Calculated properties

1. Pb₃Sn₂Se₅ (space group Immm), (010) facet, t_film = 9.1 Å: GAM (remark: doubtful: it includes the strain energy of another functional's geometry) surface energy 0.15 J/m²
2. Cu₃Sn (space group P6₃/mmc), manganese substitutional on copper, 16.7% Mn substitution: WC density of states within about 0.4 eV of the Fermi level 0.432 states/eV per atom, spin polarisation near the Fermi level -26.00 %, net spin moment of the cell 3.647 μB, largest spin moment on one atom 3.308 μB
3. MnPbTeO₆ (space group P312): PBEsol (remark: not the ground state; without LO-TO splitting) highest zone-center phonon frequency 657 cm⁻¹
4. CaNiAl (space group Pbcm), (010) facet, t_film = 3.7 Å: r2SCAN work function 2.39 eV
5. Si₅C (space group P2/m): GFN1-xTB (tight binding) density of states within about 0.4 eV of the Fermi level 0.143 states/eV per atom
6. Na₂UI₆ (space group R3̄), 2D sheet, 2-layer-thick film: r²SCAN+D3(BJ) net magnetic moment 0.22 μB per atom
7. Ba₄Ca₅ (space group I4/mmm), yttrium substitutional on barium, 1 in every 12 substituted: r2SCAN lattice constant a 12.24 Å, lattice constant c 6.160 Å, mean distance from the doped site to its 12 nearest neighbours 4.118 Å, change in volume per atom -3.299 %
8. KMgAgSe₂ (space group Cmme): DD-PBE0 calculated widest gap near the Fermi level 3.085 eV, calculated gap between filled and empty levels 3.085 eV
9. ScZr₂Rh₄Zn (space group R3̄m), (112̄0) facet, t_film = 11.2 Å: vdW-DF-cx density of states within about 0.2 eV of the Fermi level 0.600 states/eV per atom
10. ThNAt (space group P4/nmm): optB86b-vdW mean electron effective mass 0.78 electron masses
11. ZrTiSe4 (space group P2/m), Rh substituting for Zr, 1 in 4: optB88-vdW (remark: doubtful: it includes the strain energy of another functional's geometry) substitution energy 3.36 eV
12. AgTaO3 (space group Pm-3m): evGW0@r²SCAN calculated band gap 2.95 eV